Computed values

Task: estimate the MS-PBEl result for the Pt_Al⁰ defect in tetragonal MgPt₆Al (P4/mmm, no. 123) (32-atom simulation cell).
Answer: mean density of states in a window of roughly ±0.4 eV centred on EF 0.784 states/eV per atom

Task: estimate the HSE06 result for tetragonal Pt₂PdAl (P4/mbm, no. 127).
Answer: mean density of states in a window of roughly ±0.4 eV centred on EF 0.439 states/eV per atom

Task: estimate the r2SCAN result for rhombohedral Pd₃Ni₃AgAu₂In₆ (R3, no. 146).
Answer: mean density of states in a window of roughly ±0.4 eV centred on EF 0.467 states/eV per atom and energy relative to the composition-weighted average of PdNiAuIn₂ and PdNiAgIn₂ in their P3m1 forms 0.883 meV atom⁻¹

Q: What does HSE03 give for the Hg_Al defect in tetragonal ZrAuAl₂ (P4/mmm, no. 123) (on 1 of 16 sublattice sites)?
A: The mean density of states in a window of roughly ±0.4 eV centred on EF is 0.361 states/eV per atom.

Q: What does mBEEF give for the Ga_Al defect in L21 ScPd₂Al (on 1 of 8 sublattice sites)?
A: The mean density of states in a window of roughly ±0.4 eV centred on EF is 0.466 states/eV per atom.

Q: What does r2SCAN give for the Sc_Yb defect in trigonal YbNiAl (P31m, no. 157) (on 1 of 9 sublattice sites)?
A: The mean density of states in a window of roughly ±0.4 eV centred on EF is 2.957 states/eV per atom.

Task: estimate the TASK result for Pb substituting for Ga in CaYRhGa (Amm2) (14.3% Pb).
Answer: mean density of states in a window of roughly ±0.4 eV centred on EF 0.609 states/eV per atom

Task: estimate the HSE06+D3(BJ) result for the Bi_Mo defect (site 3 of 3) in monoclinic WMo₃S₂Te₆ (Pm, no. 6) (on 1 of 6 sublattice sites).
Answer: mean density of states in a window of roughly ±0.4 eV centred on EF 0.213 states/eV per atom